uranium vanadium fluoride UVF6 (space group Fm-3m, cubic); r2SCAN+U; cell volume per atom 19.3 Å³/atom
Ca-In-Ga compound Ca2InGa7 (space group P-4m2, tetragonal); DFT (r2SCAN); cell volume per atom 20.9 Å³/atom